DFT results

vacuum-separated HfO₂ (100) slab containing 6 cation layers and constructed from the monoclinic structure (space group P21/c), with 4 H2O taken up on each face per 27 Å² cell
functional: r²SCAN+rVV10
remark: not checked against measurements
ECoN in cation layer 1 from the surface (mean of both sides): 6.8
ECoN in cation layer 2 from the surface (mean of both sides): 6.8
ECoN in cation layer 3 from the surface (mean of both sides): 6.8

vacuum-separated Hf₀.₅Zr₀.₅O₂ (010) slab containing 6 cation layers and constructed from the monoclinic structure (space group P21/c), Hf and Zr in alternate planes, with 1 HF taken up on each face per 27 Å² cell
functional: r²SCAN+rVV10
remark: not checked against measurements
ECoN in cation layer 1 from the surface (mean of both sides): 6.2
ECoN in cation layer 2 from the surface (mean of both sides): 6.7
ECoN in cation layer 3 from the surface (mean of both sides): 6.8

vacuum-separated ZrO₂ (010) slab containing 6 cation layers and constructed from the monoclinic structure (space group P21/c), at -1.5% biaxial strain, bare
functional: r²SCAN+rVV10
remark: not checked against measurements
ECoN in cation layer 1 from the surface (mean of both sides): 5.2
ECoN in cation layer 2 from the surface (mean of both sides): 6.4
ECoN in cation layer 3 from the surface (mean of both sides): 6.6